First-principles data

According to MACE-MPA-0 (machine-learned potential), indium gallium magnesium oxide (InGaMgO4) (R3m, rhombohedral) has a cell volume per atom of 12.1 Å³/atom.

According to DFT (r2SCAN), Bi2Ge2O7 (Fd-3m, cubic) ([001] axis strained uniaxially by +2.4%) has a calculated band gap Eg of 2.75 eV.

At the DFT (r2SCAN) level, barium zirconium selenide (Ba4Zr3Se10) (I4/mmm, tetragonal) shows a cell volume per atom of 30.1 Å³/atom.

At the r2SCAN+SOC level, Ta3VCo2 (Fmm2) (+1% uniaxial strain along [001]) shows a mean density of states in a window of roughly ±0.2 eV centred on EF of 0.892 states/eV per atom.

At the DFT (r2SCAN) level, Zr3CrSi4C8 (P1) shows a mean density of states in a window of roughly ±0.4 eV centred on EF of 0.209 states/eV per atom, a degree of spin polarisation around EF of 48.67 % and a maximum local spin moment of 1.685 μ_B.

According to DFT (PBEsol), KCN (Cc, monoclinic) (under 0.5 GPa pressure) has a VRH shear modulus G of 3.16 GPa, an E_Hill of 8.86 GPa, a ν (Hill average) of 0.403, a polycrystalline longitudinal sound velocity of 3.410 km/s and a shear sound speed (polycrystalline) of 1.377 km/s.

According to BEEF-vdW, D0a TiCu3 has a cell volume per atom of 13.3 Å³/atom.

At the B3PW91 level, Mg4MnSTe4 (I-4, tetragonal) shows a maximum local spin moment of 4.450 μ_B.

At the DFT (r2SCAN) level, TaIrNi2 (P4/mmm) shows a K0 of 273 GPa.

At the optPBE-vdW level, the Co-Pd compound Co5Pd3 (R3m, rhombohedral) (ferromagnetic configuration) shows a mean density of states in a window of roughly ±0.2 eV centred on EF of 1.129 states/eV per atom, a degree of spin polarisation around EF of -70.32 % and a maximum local spin moment of 1.918 μ_B.

At the hybrid DFT (HSE06) level, Ta2NbMo3 (R-3m) shows an elastic constant C33 of 365.2 GPa, an elastic constant C44 of 74.82 GPa, a ν (Hill average) of 0.342, a polycrystalline longitudinal sound velocity of 5.448 km/s, a shear sound speed (polycrystalline) of 2.673 km/s and a Debye temperature (elastic) of 346.3 K.

According to r2SCAN0, Li2CdSiS2Se2 (Fmm2, orthorhombic) has a calculated minimum direct energy gap of 4.188 eV.

According to DFT (r2SCAN), yttrium iron oxide (YFeO3) (P4mm, tetragonal) (remark: not the ground state) has a maximum local spin moment of 4.089 μ_B and a ΔE (vs. R-3c phase) of 92.66 meV/atom.

According to DFT (PBEsol), RbBe4P3 (R-3m) has a cell volume per atom of 15.8 Å³/atom.

According to BLYP, rubidium thallium scandium sulfide (RbTlSc2S4) (P-6m2, hexagonal) (remark: doubtful: it includes the strain energy of another functional's geometry) has a formation energy per atom of -1.71 eV/atom.

At the DFT (r2SCAN) level, Ge3SnSe2Te2 (P4mm, tetragonal) ([110] axis strained uniaxially by -0.8%) shows an E_strained − E_unstrained of 0.878 meV/atom and a σ_uniaxial (tensile > 0) of -1.204 GPa.

According to SevenNet-0 (machine-learned potential), Ca2MgSO6 (Fm-3m, cubic) has a VRH shear modulus G of 74.40 GPa, an E_Hill of 193.2 GPa, an elastic constant C11 of 248.6 GPa, an elastic constant C12 of 115.4 GPa, an elastic constant C44 of 80.09 GPa and a ν (Hill average) of 0.298.

According to r2SCAN+rVV10, C7H5Br2NO2 (P-1, triclinic) (remark: doubtful) has an electron effective mass of 5.29 mₑ.

According to GFN1-xTB (tight binding), Ge9Sn (I-4, tetragonal) (+1.6% biaxial strain parallel to (001), zero out-of-plane strain) has a mean density of states in a window of roughly ±0.2 eV centred on EF of 0.014 states/eV per atom, an E_strained − E_unstrained of 5.951 meV/atom and a mean in-plane stress (negative in compression) of 2.306 GPa.

According to hybrid DFT (HSE06), niobium tungsten selenide (NbW2Se6) (Cm, monoclinic) has a calculated band gap Eg of 0.00 eV.

At the DFT (r2SCAN) level, the Mn-Fe compound MnFe (Cmmm, orthorhombic) (+2.4% (010) biaxial strain) (remark: doubtful: it relaxed to a cell whose proportions differ from the given one's by over 8%) shows a net magnetic moment μ of 3.24 Bohr magnetons per atom.

At the PBEsol+DMFT level, the Fe-Ru-Pd compound Fe5RuPd4 (Cmmm, orthorhombic) (-3% biaxial strain parallel to (100), zero out-of-plane strain) shows a maximum dynamically screened moment of a d shell in the paramagnetic state of 2.519 μ_B and a largest instantaneous d-electron local moment of 2.751 μ_B.

Measurements on unstrained Ca2Nb2O7 (phase not stated) find a band gap of 4.3 eV (powder). According to hybrid DFT (HSE06), calcium niobium oxide (Ca2Nb2O7) (C2/m, monoclinic) (+1% (001) biaxial strain) has a calculated band gap Eg of 5.66 eV.

According to hybrid DFT (HSE06), Zr2PtSiGe (I4/m, tetragonal) (at the lattice parameters of Ti2PtSiGe) has a mean density of states in a window of roughly ±0.4 eV centred on EF of 0.294 states/eV per atom.